First-principles data

When Mn3NiRh4 (space group #47) is calculated with r²SCAN, the states at the Fermi level is 0.89 per eV per atom.
When Mn4O7F (space group #4) is calculated with r²SCAN+U, the states at the Fermi level is 0.048 per eV per atom.
When HfRhGe (space group #189) is calculated with r²SCAN, the states at the Fermi level is 0.56 per eV per atom.
We ran r²SCAN on Ti2MnIr2AuGa2 (space group #25) and found that its states at the Fermi level is 0.24 per eV per atom.
When LaAm3N4 (space group #65) is calculated with r²SCAN, the states at the Fermi level is 0.58 per eV per atom.
We ran r²SCAN on Zr4In (space group Imma) and found that its states at the Fermi level is 1.19 per eV per atom.
When NbV2Pd9 (space group #123) is calculated with r²SCAN, the states at the Fermi level is 0.50 per eV per atom.
When Y12Fe2In3 (space group #139) is calculated with r²SCAN, the states at the Fermi level is 0.50 per eV per atom.